Simulation summary

amorphous InGaZnO4, O atom (bonded to 2 Ga and 1 Zn; 3.32 Å from the defect) at interstitial H (charge +1; as a hydroxyl; nearest metals Zn at 2.3 Å, In at 2.5 Å, Zn at 2.6 Å, Ga at 2.6 Å and Zn at 2.8 Å) | DFT-r2SCAN (remark: not checked against measurements; a learned potential made the glass; without the cell's charged background, about 0.2 eV higher per unit of positive charge; with the core hole its sign may differ) | initial-state oxygen 1s core-electron binding energy minus its mean value in the film without defects: -0.06 eV | O 1s binding energy shift in the initial-state approximation, relative to the same atom without the defect: -0.04 eV
reaction AlH2(NH2)⁺(g) → AlH(NH2)⁺(g) + H(g) | ωB97M-V//ωB97X-D3(BJ) (remark: not checked against measurements) | dissociation energy at 0 K: 0.95 eV
gaseous W(NMe2)⁺, quintet, cation of: (dimethylamido)tungsten | ωB97X-D3(BJ) | energy of zero-point vibrations: 2.243 eV
gaseous Pd(allyl)F, name: (allyl)fluoropalladium | ωB97M-V//ωB97X-D3(BJ) | Pd 4d character of the vertically ionized orbital: 60 % | F 2p character of the vertically ionized orbital: 23 % | C 2p character of the vertically ionized orbital: 10 % | hole-orbital weight outside the occupied free-atom shells (vertical ionization): 5 % | hole-orbital RMS radius (vertical ionisation): 1.4 angstrom
beta-silicon nitride (#176), interstitial carbon (C_i), lowest-energy structure taken separately for each charge | DFT-HSE06 (remark: not checked against measurements) | relaxation volume in charge state 0: 5.1 Å^3
reaction [SbF2(OH)2]⁻ + H2O ⇌ [SbF2(OH)3]²⁻ + H⁺ in aqueous solution | ωB97M-V/SMD//B3LYP-D4 with 12 explicit outer waters (remark: this method missed its lab check; the method's mean absolute error on like measurements is 1.6 log units; a species often fell apart among outer waters) | acid dissociation constant (pKa) at 25 °C: 11.9 | ΔrG° at 25 °C: 67.9 kJ/mol
homogeneous gas-phase silylation step HfCl4 + SiHCl3 → Hf(SiCl3)Cl3 + HCl | ωB97M-V//ωB97X-D3(BJ) | quantum tunnelling correction factor at 100 °C from the Eckart model for the highest transition state: 1.1 | quantum tunnelling correction factor at 200 °C from the Eckart model for the highest transition state: 1.1 | quantum tunnelling correction factor at 300 °C from the Eckart model for the highest transition state: 1 | quantum tunnelling correction factor at 400 °C from the Eckart model for the highest transition state: 1
AlHF(ads) on Mo(110) | rev-vdW-DF2 (remark: this method missed its lab check; some starts fell apart, so it may be short-lived) | energy of formation from Al(s) and HF(g): -2.85 eV
4H-silicon carbide (#186), interstitial nickel (Ni_i), lowest-energy structure taken separately for each charge | DFT-HSE06 (remark: not checked against measurements) | trap level Et − Ev (1+/2+): 0.37 eV | pressure derivative of the (+2/+1) level position above the valence-band maximum: 12 meV/GPa | pressure coefficient of the depth of the (+2/+1) charge transition level below the conduction band edge: -10 meV/GPa
hydroxylated monoclinic HfO2(-111), with 2.3 terminal OH and 2.3 bridging OH per nm², Hf atom (in C2H7HfNO; bonded to O and N, and to 3 O of the surface) of the adsorbed product of the step (O)2Hf(NMe2)2* + H2O → (O)2Hf(NMe2)(OH)* + HNMe2 (earlier: Hf(NMe2)4 binds at O-H and loses NMe2 as HNMe2, then the grafted group loses NMe2 as HNMe2 to another O-H), coverage 0.76 per nm² | r2SCAN+rVV10 (remark: the product may have lower forms) | d_Hf-O: 1.94 angstrom | d_Hf-N: 2.17 angstrom | closest Hf–O contact distance to the surface: 1.92 angstrom | largest Hf(adsorbate)–O(surface) bond distance: 2.38 angstrom | vertical distance above the highest heavy atom of the adsorbate-free surface: 0.6 angstrom
NiSi2(111) slab with one Ga atom substituted at the Ni site 0.7 Å below its Si-terminated surface, structural relaxation displaces gallium from the site | RPBE on rescaled rev-vdW-DF2 geometries (remark: the same calculation in rev-vdW-DF2 missed its lab check on pure metals) | energy to replace one nickel atom with gallium, referred to gaseous GaH3 less 3/2 H2 and to ferromagnetic solid nickel: 0.65 eV | solute segregation energy (zero at the corresponding site 3.8 Å deep, negative where this site is more stable): -1.37 eV
adsorbate-free Ru (0001) facet, Si atom (bonded to N and 3 C; one of 2 alike) of intact adsorbed SiMe3(NHSiMe3), surface concentration Γ = 0.99 nm⁻² | RPBE ΔSCF on r2SCAN+rVV10 geometries (remark: its lab check passed, but had no case like this; at best metastable, as a reacted form is lower) | Si 2p3/2 binding energy (referenced to the Fermi level, calibrated to one measured line): 100.52 eV